Simulation summary

Within r²SCAN, an Y₅Pd₄Si₆(011) slab in Immm (Pd-terminated, with Si beneath and, on the other side, YSi-terminated, with Y beneath) is found to have a mean E_surf of 1.43 J m-2 and a mean direction-averaged surface stress (tensile positive) of 0.5 N/m.
Within r2SCAN with HSE06 band edges, a Mg-on-Al substitution in ordered Ga₀.₂₅Al₀.₇₅P in P4̄3m (remark: further charges may be stable) is found to have a number of unpaired electrons in the 0 charge state of 1 and a number of unpaired electrons in the -1 charge state of 0.00.
Within r²SCAN, a TaRu₃(111) slab in Pm3̄m (TaRu₃-terminated, with TaRu₃ beneath) is found to have a direction-averaged surface stress (tensile positive) of 2.5 N/m.
The (0001) surface of Al6(BO3)5F3 in P63/m (ending in BO3 over 3 Al) was studied in r²SCAN, where its shift of the outer O atoms toward the vacuum, relative to the slab midplane equals 0.70 Å and its shift of the outer B atoms toward the vacuum, relative to the slab midplane equals 0.70 Å.
Within r²SCAN, a Ba₂CaPd₃O₆(001) slab in Fmmm (terminated by a half-occupied layer of Ba, with 2 O beneath) is found to have a shift of the outer Ba atoms toward the vacuum, relative to the slab midplane of -0.33 Å.
a ZnBeSe₂(010) slab in Pmc2₁ (Se-terminated, with Be beneath, from the bulk band edges) was studied in HSE, where its E_vac − E_VBM equals 6.34 eV.
Within DD-RSH-CAM, a F-on-S substitution in Sc₂S₃ in C2/m (site multiplicity 4, Wyckoff letter i, coordinates 0.26, 0, 0.76) is found to have an E(+1/0) - E_VBM of 2.27 eV and an E_CBM - E(+1/0) of 0.01 eV.
Within r²SCAN, an arsenopyrite-type RuSbTe(010) slab in P2₁/c (SbTe-terminated, with 2 Ru beneath) is found to have a surface energy of 1.01 J m-2.